DFT results

Li$_{2}$Tl$_{2}$IrO$_{6}$ [C2/m] by HSE06 -> theoretical VBM–CBM gap 0.00 eV
AgSn$_{3}$Te$_{4}$ [I4/mmm] by r²SCAN+rVV10 -> unscreened Drude plasma energy 3.70 eV, minimum principal-axis bare plasma energy ħω_p,min 3.61 eV, lowest plasmon energy 14.89 eV, −ε$_{1}$/ε$_{2}$ at 633 nm 0.08, percentage of solar radiation absorbed by an opaque slab 38 %, fraction of daylight transmitted by a 10-nm-thick film 14 %
La$_{5}$Ag$_{2}$Si$_{2}$ [Cmce] by r2SCAN -> magnetization M 0.00 μB/atom
NdCdPO [R$\bar{3}$m] by r2SCAN (remark: 4f levels left out) -> E$_{hull}$ 0.0 meV per atom, volumetric mass density 6.40 g/cm^3